{"formula": "Zn2SnO4 (P4122) with Ti on 3.12% of the Zn sites (7.7×10²⁰ cm⁻³)", "case": "periodic array of neutral dopants, site beside 6 O, at the undoped r2SCAN lattice, no spin-orbit coupling", "xc": "LAK on r2SCAN geometries", "remark": "not checked against measurements", "mean energy of the lowest majority-spin Ti d level in the conduction band (above the valence band edge) [eV]": 2.75, "bottom of the lowest majority-spin Ti d level in the conduction band (above the valence band edge) [eV]": 2.72, "top of the lowest majority-spin Ti d level in the conduction band (above the valence band edge) [eV]": 2.76, "filling of the lowest majority-spin Ti d level in the conduction band [%]": 100, "share on Ti of the lowest majority-spin Ti d level in the conduction band [%]": 84}